Computed values

amorphous InGaZnO4 with a low mass density of 5.53 g cm⁻³, O atom (bonded to 1 Ga and 2 Zn at 1.79 to 1.99 Å), defect-free, melt-quenched sample 3 by r2SCAN (remark: such values missed their lab check; a learned potential made the glass) => ¹⁷O NMR quadrupolar coupling parameter C_Q 4.90 MHz, quadrupolar asymmetry parameter ηQ 0.70
Hf(NMe2)4 adsorbed on bare rutile TiO2(110), molecularly adsorbed at 0.87 per nm² by r2SCAN+rVV10 (remark: partly dissociated, with a bond stretched by over 18%; the gap nearly closes, so it's sensitive to the cell and method; at best metastable, as a reacted form is lower in r2SCAN+rVV10) => net QTAIM charge of the adsorbate 0.45 e, change in vacuum level on adsorption -0.95 eV
hydrogenated amorphous silicon nitride (a-SiN:H, 20 at.% H, Si44N62H26 supercell), reaction Si-N + HF → Si-F + H-N of one molecule with one Si-N bond, breaking one 1.86 Å bond picked to give a low-energy product, where the target Si has 4 bonds to N and the outgoing N has 3 to Si, the breaking one meeting the others at 120° and 128° by r2SCAN+rVV10 (remark: the glass is a bond-switching model) => zero-point energy correction to the pre-reaction complex energy (relative to the free gas and the empty glass) 0.09 eV, zero-point energy correction to the transition-state energy relative to the free gas and the empty glass 0.03 eV, zero-point energy correction to the reaction energy (relative to the free gas and the empty glass) 0.16 eV
amorphous oxide with a metal composition of In:Ga:Zn = 3:2:1, In atom (neighbours O at 2.06, 2.10, 2.11, 2.14 and 2.24 Å; nearest metal Ga at 2.98 Å; 6.04 Å from the defect) at an O vacancy holding one H (charge 0; as H on metal; the missing O was bonded to 2 In, 1 Ga and 1 Zn; nearest metals Ga at 1.9 Å, In at 2.4 Å, Zn at 2.5 Å, In at 2.6 Å and In at 3.6 Å) by HSE06 on r2SCAN geometries (remark: a learned potential made the glass; it may ionize in a larger cell; this form is never the stable one in HSE06) => s-channel spin population in the atom's projector augmented-wave sphere 0.002 electrons, p-orbital spin population in the atom's PAW sphere 0.000 electrons, l = 2 spin population in the atom's PAW augmentation sphere 0.000 electrons
Si0.5Ge0.5(100)-(2×1):H (one H per dimer atom), etch step (*GeH)(*Si)2SiH + H2O(g) → (*GeH)(*Si)SiH(OH) + *SiH (H2O breaking the Si-Si back bond), Si site with initial bond lengths Si–H 1.49 Å, Si–Si 2.35 and 2.36 Å, Si–Ge 2.46 Å, cleavage of the 2.36 Å bond, 1.22 nm² surface cell by rev-vdW-DF2//r2SCAN+rVV10 (remark: r2SCAN+rVV10 missed its lab check on barriers; one random arrangement of the alloy) => barrier height ΔE‡ above the adsorbed pre-reaction complex 1.45 eV, ETS (relative to separated reactants) 1.23 eV, reverse barrier 1.36 eV, effective activation energy Ea,eff (greatest rise from any state to any later state) 1.45 eV
OH-containing amorphous SiO2 (OH/Si molar ratio 1/6, cell composition Si36O75H6), reaction Si-O + H2O → Si-OH + H-O of one molecule with one Si-O bond, TS, one representative site with initial d(Si–O) = 1.62 Å and ∠Si–O–Si = 131°, attacked Si neighbors 4 O, leaving O neighbors 2 Si by r2SCAN+rVV10 (remark: the glass is a bond-switching model) => imaginary vibrational frequency with the remaining glass atoms frozen 507 cm-1, Si–O distance for the scissile bond (attacked to departing atom) 1.87 Å, d(Si–O) between the attacked atom and the O from the molecule 1.74 Å, distance between the attacking molecule's oxygen and the transferring hydrogen 1.37 Å, interatomic distance between the departing O and the migrating H 1.09 Å
the reaction AlHI2* → AlHI* + I* on Cu(111) by harmonic transition-state theory on rev-vdW-DF2 (remark: this method missed its lab check on barriers; an adsorbate has partly split) => log10 of the reverse rate constant in s⁻¹ at 300 °C, per site at unit coverages 11.9
freestanding (101)-oriented Hf0.5Zr0.5O2 thin film 8 cation layers thick, cut from the ferroelectric orthorhombic Pca2_1 phase, polar axis c, Hf and Zr in alternate planes, at +3% biaxial strain, with 1 × (OH⁻ added on the positive face and H⁺ added on the negative face) per 39 Å² cell by r2SCAN+rVV10 (remark: not checked against measurements) => cation layer 1–2 spacing change vs. bulk (layer 1 at the positive polar face) -25.1 %, cation layer 2–3 spacing change vs. bulk (layer 1 at the positive polar face) 10.8 %, cation layer 3–4 spacing change vs. bulk (layer 1 at the positive polar face) -3.4 %, cation layer 4–5 spacing change vs. bulk (layer 1 at the positive polar face) 2.1 %, cation layer 5–6 spacing change vs. bulk (layer 1 at the positive polar face) -2.5 %, cation layer 6–7 spacing change vs. bulk (layer 1 at the positive polar face) 6.1 %
gas-phase reaction SiHMe(OEt)2 + NH3 → SiMe(NH2)(OEt)2 + H2 by transition-state theory on ωB97M-V//PBE0-D3(BJ) (remark: not checked against measurements; the barrier from the reactants' complex may be much higher) => log10 of the rate per molecule in s⁻¹ at a co-reactant partial pressure of 100 Pa and 200 °C -14.7, log10 of the rate per molecule in s⁻¹ at a co-reactant partial pressure of 100 Pa and 300 °C -11.8, log10 of the rate per molecule in s⁻¹ at a co-reactant partial pressure of 100 Pa and 400 °C -9.7
Si(100)-(2×1), with one Cl on each dimer atom, In atom (in C2H6In; bonded to 2 C, and to Cl of the surface) of reacted InMe3 (split into C2H6ClIn (with Cl from the slab, with no bond to the surface) and CH3 (on Si)), coverage 0.85 per nm² by r2SCAN ΔSCF on r2SCAN+rVV10 geometries (remark: not checked against measurements; other products may be lower) => In 3d5/2 BE shift (ref. In with 3 C neighbors in InMe3 gas) -0.09 eV, initial-state part of the In 3d5/2 shift (relative to In bonded to 3 C in gaseous InMe3) 1.08 eV, final-state (screening) part of the In 3d5/2 shift (relative to In bonded to 3 C in gaseous InMe3) -1.17 eV
gas-phase reaction SiH2F2 → SiF2 + H2 by r2SCAN-D4//PBE0-D3(BJ) (remark: not checked against measurements) => ΔHr(T = 298 K) 154.1 kJ/mol
perovskite SrTiO3 with 1 Sr replaced by Ba in a supercell of 4 formula units, (110) film at -2% biaxial strain, space group Pmm2, pseudocubic axes a ≤ b by LDA (remark: not checked against measurements; functionals disagree on how polar it is; for one orientation of the dopants; the cell is polar, so this may be a frozen ferroelectric's response; omits the quantum motion that keeps real SrTiO3 non-polar; includes local shifts around the defects) => ionic polarisation using formal charges 6.2 μC/cm²
zinc blende GaN co-doped with 12.5% Mg and 12.5% Si on the cation sites, stress-free, Ga36Mg6Si6N48 SQS supercell, one configuration by r2SCAN (remark: not checked against measurements) => energy relative to the wurtzite phase -16.9 meV per formula unit
[Co(CHO2)(H2O)5]⁺ dissolved in water, octahedral, quartet, ligand bound by 1 carboxyl O; ligand, in any protonation state: formate by B3LYP-D4/C-PCM with 12 explicit outer waters => avg. d(Co–O_carboxyl) 2.126 Å, average Co–OH₂ bond length 2.145 Å, H-bond count with outer waters (solute as donor) 9, number of hydrogen bonds accepted from outer-sphere water molecules 6
gaseous Zr(SH)3, name: tris(sulfanyl)zirconium by ωB97M-V//ωB97X-D3(BJ) => energy of the relaxed cation relative to the cation at the neutral geometry -0.36 eV, ΔE for anion relaxation from the neutral geometry to a rearranged structure -2.08 eV
tetragonal CuAl2 (I4/mcm), substitutional Al on the Cu sublattice paired with a single Cu vacancy by RPBE (remark: the same calculation in r2SCAN missed its lab check on diffusion in compounds) => activation energy for migration within the ab plane 1.29 eV, Q⊥c (formation plus migration), stoichiometric crystal at 300 °C 2.59 eV, c-axis migration barrier 0.75 eV, Q∥c (formation plus migration), stoichiometric crystal at 300 °C 2.05 eV
amorphous Ru50Ta50 with one added Zr atom, relaxation started from the biggest holes in the network, averaged over sites by PBEsol on r2SCAN geometries (remark: not checked against measurements; a learned potential made the glass) => solution energy referenced to bulk Zr 0.32 eV
alpha-quartz SiO2 (P3221), vacancy of Si next to interstitial Li, charge -2, spin 1/2, about C1 symmetry by HSE06 (remark: HSE06, which gave the structure, may spread the hole too far) => total net spin on lithium atoms -0.01 electrons, total net spin on oxygen atoms 0.99 electrons, total net spin on silicon atoms 0.01 electrons
the gas-phase dissociative ionization e⁻ + AsO2F → AsOF + O⁺ + 2 e⁻ by r2SCAN-D4//ωB97X-D3(BJ) (remark: not checked against measurements) => 0 K thermochemical limit for the reaction 16.49 eV
monoclinic ZrO2 (P21/c), C on O's site next to a vacancy of O, charge -1, spin 1/2, on the O site with 4 Zr at a mean 2.21 Å and the O site with 3 Zr at a mean 2.09 Å, about C1 symmetry, nucleus: Zr with 6 O at 2.04 to 2.28 Å, with the most spin by PBEsol on HSE06 geometries (remark: hardly checked against measurements for such a metal; much of the isotropic part may be the PAW potential's error; the isotropic part is numerically unsure by about 3 MHz; the orbital term is left out, and may be large; the isotropic part lacks core polarization) => ⁹¹Zr Fermi contact term A_iso -95.0 MHz
CH3C(C)CH adsorbed on Si-terminated TaSi2(10-12) by rev-vdW-DF2 (remark: this method missed its lab check) => ΔE_form (ref. CH4(g) and H2(g)) 2.98 eV
hydrogenated amorphous silicon (a-Si:H) containing 10% hydrogen (H12Si108 supercell), reaction Si-Si + H2 → Si-H + H-Si of one molecule with one Si-Si bond, at one 2.43 Å bond picked for a low product, with the attacked Si bonded to 4 Si, and the leaving Si to 4 Si at angles of 62°, 91° and 119° to the bond by r2SCAN+rVV10 (remark: barely checked against measurements; a learned potential made the glass; probably about 0.2 eV too low, to judge by coupled cluster on molecules; the highest of 2 saddles; a higher saddle may lie on the way) => barrier to reaction from the molecule's energetically most favourable state beside the bond 1.13 eV
gaseous Nb(NMe2)2, name: bis(dimethylamido)niobium by B2GP-PLYP-D3(BJ)//ωB97X-D3(BJ) (remark: not checked against measurements; spin-contaminated) => vertical EA 0.06 eV, adiabatic electron affinity 0.14 eV, vertical electron detachment energy of the anion 0.16 eV
2H-phase WSe2 (P63/mmc) with 4.17% Nb-for-W substitution (dopant concentration 6.7×10²⁰ cm⁻³), layered bulk, neutral dopants in a periodic supercell, undoped r2SCAN+rVV10 lattice parameters, without SOC by LAK on r2SCAN+rVV10 geometries (remark: not checked against measurements) => relative band velocity at EF (doped/undoped, with the dopant-array band-folding correction) 0.96, spectral weight of the unfolded band at the Fermi surface 86 %, relative Nb weight in the band's Fermi-surface states 6.7 %, projection of the pristine host band onto the atom the dopant replaces, at the Fermi surface 3.1 %